Computed values

Within r²SCAN, a (1 1 0)-oriented surface of MoCo [Cmme] is found to have a surface energy per unit area of 2.60 J/m^2.

BaCo2Sn2N [I4/mmm] was studied in r²SCAN, where its ρ equals 7.10 g cm⁻³, its cohesive energy of the solid equals 4.15 eV/atom and its DOS at E_F equals 0.462 per eV per atom.

The (001) surface of NiTh4N4 [I4/mmm] (no spin) was studied in r²SCAN, where its work function equals 3.02 eV.

BaZrN2 [P4/nmm] was studied in r²SCAN, where its net magnetic moment μ equals 0.00 μB per atom.

In2SnO4 [P2_1/c] was studied in r2SCAN+rVV10, where its calculated energy band gap equals 1.46 eV.

Within G0W0 from r2SCAN, CsPO3 [P212121] (start: r²SCAN) is found to have a minimum direct G0W0 band gap (r2SCAN starting point) of 8.94 eV and a direct QP gap minus fundamental QP gap (G_0W_0 from r2SCAN) of 0.00 eV.

NiPdF4 [P2/c] was studied in r2SCAN+U, where its cell volume per atom equals 12.3 A^3/atom.

CaAlO2 [P1] was studied in r²SCAN, where its cell volume per atom equals 12.7 A^3/atom.